DFT results

amorphous InGaO_x (In/Ga = 1/1), In atom (bonded to 5 O; 3.23 Å from the defect) at interstitial H (charge -1; as a hydroxyl; nearest metals Ga at 2.4 Å, Ga at 2.4 Å, Ga at 2.6 Å, In at 2.9 Å and In at 3.1 Å) by r2SCAN (remark: not checked against measurements; a learned potential made the glass; it may ionize in a larger cell; metals trap two of the electrons, and in HSE06 such forms are almost never as stable as charge +1; includes a lasting rearrangement of the glass; without the cell's charged background, about 0.2 eV higher per unit of positive charge; with the core hole its sign may differ) → initial-state In 1s binding-energy shift (relative to its element's mean in the defect-free film) 0.45 eV, initial-state In 1s binding-energy shift (relative to the same atom without the defect) -0.19 eV